With DFT (PBEsol), we obtain for polar orthorhombic ZrO<sub>2</sub> (space group 29) with cation-site Na at 6.25% and compensating O vacancies on 4.69% of the O sublattice (zero external stress, one Zr<sub>30</sub>Na<sub>2</sub>O<sub>61</sub> SQS supercell, one domain, index 1 for the long axis and 3 for the polar axis, pointing along P relative to fluorite) (remark: not checked against measurements) a stiffness coefficient C11 of 316 GPa, a stiffness coefficient C22 of 326 GPa, a stiffness coefficient C33 of 336 GPa, a stiffness coefficient C23 of 117 GPa, a stiffness coefficient C13 of 104 GPa and a stiffness coefficient C12 of 127 GPa. With DFT (PBEsol), we obtain for wurtzite GaN with Li on 8.33% of the cation sites and Ti on 16.7% of the cation sites (stress-free, one quasi-random Ga36Ti8Li4N48 cell, single domain) (remark: not checked against measurements) a stiffness coefficient C11 of 283 GPa, a stiffness coefficient C12 of 121 GPa, a stiffness coefficient C13 of 99 GPa, a stiffness coefficient C33 of 282 GPa and a stiffness coefficient C44 of 74 GPa.